First-principles data

| Crystal | Case | Theory | Remark | Bond dissociation energy at 0 K [eV] |
|---|---|---|---|---|
| gas-phase dissociation BMe2(PH3) → BMe(PH3) + CH3 | - | CCSD(T)//ωB97X-D3(BJ) | not checked against measurements; a ground state's spin is unsure | 3.91 |
| the gas-phase dissociation Ir(acac)2 → Ir(acac) + acac | acac: acetylacetonato | ωB97M-V//ωB97X-D3(BJ) | not checked against measurements | 5.04 |
| gas-phase dissociation InMe2(NCO) → InMe(NCO) + CH3 | - | r2SCAN-D4//ωB97X-D3(BJ) | not checked against measurements | 2.38 |
| dissociation of gaseous MoH(CO)4 into MoH(CO)3 and CO | - | PBE0-D3(BJ)//ωB97X-D3(BJ) | not checked against measurements | 1.66 |
| vapor-phase elimination of atomic H from ZrH2Cl to give ZrHCl | - | B2GP-PLYP-D3(BJ)//ωB97X-D3(BJ) | not checked against measurements; a structure keeps a stray imaginary mode | 3.07 |
| gas-phase dissociation Se(iPr)Cl → SeCl + iPr | - | B2GP-PLYP-D3(BJ)//ωB97X-D3(BJ) | not checked against measurements | 2.52 |
| dissociation of gaseous Fe(CO)3(OH2) into Fe(CO)2(OH2) and CO | - | ωB97M-V//ωB97X-D3(BJ) | not checked against measurements; spin-contaminated | 1.30 |
| the gas-phase dissociation SiF2Br → SiFBr + F | - | ωB97M-V//ωB97X-D3(BJ) | not checked against measurements | 4.42 |
| gas-phase dissociation ZnMeEt → ZnEt + CH3 | - | ωB97M-V//ωB97X-D3(BJ) | not checked against measurements | 3.12 |
| gas-phase dissociation TeH(iPr) → Te(iPr) + H | - | B2GP-PLYP-D3(BJ)//ωB97X-D3(BJ) | not checked against measurements; a structure keeps a stray imaginary mode | 2.62 |
| the gas-phase dissociation ZrCp2Me → ZrCpMe + Cp | - | ωB97M-V//ωB97X-D3(BJ) | not checked against measurements | 4.77 |
| vapor-phase elimination of atomic Cl from SiFClBr2 to give SiFBr2 | - | PBE0-D3(BJ)//ωB97X-D3(BJ) | not checked against measurements | 4.56 |
| vapor-phase elimination of atomic F from BiF5 to give BiF4 | - | B2GP-PLYP-D3(BJ)//ωB97X-D3(BJ) | not checked against measurements | 2.60 |
| gas-phase dissociation AlHMe2 → AlMe2 + H | - | ωB97M-V//ωB97X-D3(BJ) | not checked against measurements | 3.69 |
| the gas-phase dissociation GaMe(iPr) → GaMe + iPr | - | r2SCAN-D4//ωB97X-D3(BJ) | not checked against measurements | 1.01 |
| gas-phase dissociation TiCp(NH2) → Ti(NH2) + Cp | - | CCSD(T)//ωB97X-D3(BJ) | not checked against measurements | 4.68 |